Calculated properties

Ga$_{2}$O$_{3}$ with an amorphous structure, O atom (bonded to 3 Ga; 2.88 Å from the defect) at an O vacancy holding one H (charge +1; as H on metal; the missing O was bonded to 3 Ga; nearest metals Ga at 1.7 Å, Ga at 1.9 Å, Ga at 2.1 Å, Ga at 3.3 Å and Ga at 3.4 Å) by r2SCAN (remark: not checked against measurements; a learned potential made the glass; without the cell's charged background, about 0.2 eV higher per unit of positive charge; with the core hole its sign may differ) => ΔE$_{B}$(O 1s, initial state) with respect to the pristine-film O average -0.11 eV, ΔE$_{B}$(O 1s, initial state) with respect to the same site in the defect-free cell -0.21 eV